vdW-DF-C09 gives LaIrAl₃ in No. 107 a density of electronic states g(E) within roughly 0.4 eV on either side of the Fermi level of 0.606 states/eV per atom. DFT (PBEsol) predicts that ScAg₂O₄ in No. 88 has a density of electronic states g(E) within roughly 0.4 eV on either side of the Fermi level of 0.502 states/eV per atom. r2SCAN meta-GGA predicts that a Co-for-Pd substitution (Co_{Pd}) (next to 6 Au, 2 Cr and 4 Pd) in CrPd₃Au₂ in No. 10 (site fraction 1/12) has a density of electronic states g(E) within roughly 0.4 eV on either side of the Fermi level of 0.728 states/eV per atom, an electron spin polarization in an energy window around EF of -7.49 %, a total spin moment per cell of 2.546 μB and a highest spin moment of any atom of 3.689 μB. DFT (PBEsol) predicts that a neutral missing N atom (v_{N}) (4-fold site) in Hf₄N₅ in No. 87 (36-atom host supercell) has a density of electronic states g(E) within roughly 0.4 eV on either side of the Fermi level of 0.246 states/eV per atom. HSE06 hybrid DFT predicts that a Cl-for-S substitution (Cl_{S}) (4-fold site) in Ir₃S₈ in No. 148 (site fraction 1/24) has a density of electronic states g(E) within roughly 0.4 eV on either side of the Fermi level of 0.025 states/eV per atom. r2SCAN meta-GGA predicts that a Mo-for-Nb substitution (Mo_{Nb}) in CrNbCN in No. 160 (site fraction 1/7) (remark: doubtful) has a density of electronic states g(E) within roughly 0.4 eV on either side of the Fermi level of 0.232 states/eV per atom, an electron spin polarization in an energy window around EF of -38.50 %, a total spin moment per cell of 13.22 μB and a highest spin moment of any atom of 2.278 μB. DFT (PBEsol) predicts that a substitutional Sc dopant (Sc_{Ir}) in Ir in No. 139 (site fraction 1/36) has a density of electronic states g(E) within roughly 0.4 eV on either side of the Fermi level of 0.917 states/eV per atom. optB88-vdW predicts that a La-for-Sr substitution (La_{Sr}) in SrZn₂Al₆ in No. 123 (site fraction 1/4) (remark: doubtful) has a density of electronic states g(E) within roughly 0.4 eV on either side of the Fermi level of 0.420 states/eV per atom. WC predicts that a neutral missing N atom (v_{N}) (site 2 of 5) in In₅GaN₅Sb in No. 156 (36-atom host supercell) has a density of electronic states g(E) within roughly 0.4 eV on either side of the Fermi level of 0.169 states/eV per atom. HSE06 hybrid DFT gives a B-for-C substitution (B_{C}) (site 6 of 8) in Si₃C₄ in No. 44 (B doping level: 6.25%) a density of electronic states g(E) within roughly 0.4 eV on either side of the Fermi level of 0.026 states/eV per atom. WC gives a neutral missing Si atom (v_{Si}) (site 4 of 4) in Ti₄RuNi₃Si₄ in No. 6 (24-atom host supercell) a density of electronic states g(E) within roughly 0.4 eV on either side of the Fermi level of 0.791 states/eV per atom. r2SCAN meta-GGA predicts that MnNi₅Al₂ in No. 139 has a density of electronic states g(E) within roughly 0.4 eV on either side of the Fermi level of 0.661 states/eV per atom, an electron spin polarization in an energy window around EF of -23.66 % and a highest spin moment of any atom of 3.713 μB.